* rhombohedral Li3Ga2 (R-3m): isotropic Eliashberg theory in PBEsol superconducting temperature by isotropic Eliashberg theory 0.0 K
* hexagonal Sc2TaMoC4 (P63/mmc): isotropic Eliashberg theory in PBEsol superconducting temperature by isotropic Eliashberg theory 10.7 K
* tetragonal KLaRu4P4 (P4/mmm): isotropic Eliashberg theory in r2SCAN superconducting temperature by isotropic Eliashberg theory 0.0 K
* cubic PdTeSe (P213): isotropic Eliashberg theory in PBEsol superconducting temperature by isotropic Eliashberg theory 3.7 K
* cubic NaB6 (Pm-3m): isotropic Eliashberg theory in PBEsol superconducting temperature by isotropic Eliashberg theory 0.0 K
* Zr6PtSb2 (P-62m): isotropic Eliashberg theory in PBEsol superconducting temperature by isotropic Eliashberg theory 0.2 K
* Y3Te4 (Pm-3m): isotropic Eliashberg theory in PBEsol superconducting temperature by isotropic Eliashberg theory 0.0 K
* ZrTc2 (Fd-3m): isotropic Eliashberg theory in r2SCAN superconducting temperature by isotropic Eliashberg theory 20.2 K; vs experiment: ZrTc2 (C14, P63/mmc): superconducting temperature = 7.6 K
* orthorhombic SrAg2In (Pmma): isotropic Eliashberg theory in PBEsol superconducting temperature by isotropic Eliashberg theory 0.1 K
* tetragonal ErNb4C5 (I4/m): isotropic Eliashberg theory in r2SCAN superconducting temperature by isotropic Eliashberg theory 12.4 K
* Zr2Nb5 (I4/mmm): isotropic Eliashberg theory in PBEsol superconducting temperature by isotropic Eliashberg theory 14.5 K
* orthorhombic SrGeH (Cmcm): isotropic Eliashberg theory in PBEsol superconducting temperature by isotropic Eliashberg theory 0.8 K
* cubic Zn3Al (Pm-3m): isotropic Eliashberg theory in PBEsol superconducting temperature by isotropic Eliashberg theory 0.8 K
* B1 cadmium(II) telluride: isotropic Eliashberg theory in PBEsol superconducting temperature by isotropic Eliashberg theory 4.9 K
* orthorhombic PtCuBe (Cmcm): isotropic Eliashberg theory in r2SCAN superconducting temperature by isotropic Eliashberg theory 0.0 K
* tetragonal Na2BaZn (P4mm): isotropic Eliashberg theory in PBEsol superconducting temperature by isotropic Eliashberg theory 0.0 K
* LuSn2 (Cmcm): isotropic Eliashberg theory in PBEsol superconducting temperature by isotropic Eliashberg theory 0.3 K
* tetragonal BaPtCdIn2 (I4mm): isotropic Eliashberg theory in PBEsol superconducting temperature by isotropic Eliashberg theory 1.5 K
* WCoP2 (P63/mmc): isotropic Eliashberg theory in PBEsol superconducting temperature by isotropic Eliashberg theory 0.8 K
* tetragonal ScSiS (P4/nmm): isotropic Eliashberg theory in PBEsol superconducting temperature by isotropic Eliashberg theory 0.3 K
* tetragonal LiCoBeAl (P4mm): isotropic Eliashberg theory in PBEsol superconducting temperature by isotropic Eliashberg theory 0.0 K
* L10 PtHg: isotropic Eliashberg theory in PBEsol superconducting temperature by isotropic Eliashberg theory 0.0 K
* orthorhombic MoAlSi (Fdd2): isotropic Eliashberg theory in PBEsol superconducting temperature by isotropic Eliashberg theory 0.0 K
* tetragonal ThZrSb (I4/mmm): isotropic Eliashberg theory in PBEsol superconducting temperature by isotropic Eliashberg theory 0.0 K
* zinc-blende palladium monohydride: isotropic Eliashberg theory in PBEsol superconducting temperature by isotropic Eliashberg theory 0.0 K; vs experiment: PdH (Fm-3m): superconducting temperature = 9 K (approximate, H/Pd about 1)
* cubic IrHg4 (Im-3m): isotropic Eliashberg theory in PBEsol superconducting temperature by isotropic Eliashberg theory 0.9 K
* ScPtZn (Cmcm): isotropic Eliashberg theory in PBEsol superconducting temperature by isotropic Eliashberg theory 0.0 K
* tetragonal Ti2TaGe (P4/mmm): isotropic Eliashberg theory in PBEsol superconducting temperature by isotropic Eliashberg theory 0.8 K
* cubic BaMg2 (Fd-3m): isotropic Eliashberg theory in PBEsol superconducting temperature by isotropic Eliashberg theory 4.6 K
* tetragonal LiY2MgRh8 (P-4m2): isotropic Eliashberg theory in PBEsol superconducting temperature by isotropic Eliashberg theory 7.7 K
* CrSi2-type HfSn2: isotropic Eliashberg theory in PBEsol superconducting temperature by isotropic Eliashberg theory 0.0 K
* HgSn7 (P6/mmm): isotropic Eliashberg theory in PBEsol superconducting temperature by isotropic Eliashberg theory 3.5 K